- tantalum vanadium nitride (Ta₂VN₃) (P6̄, No. 174): MACE-MPA-0 (machine-learned potential) volume 10.5 Å³/atom
- Pt5Ga3 (Cmmm), at 15 GPa: PBEsol density of states within about 0.2 eV of the Fermi level 0.328 states/eV per atom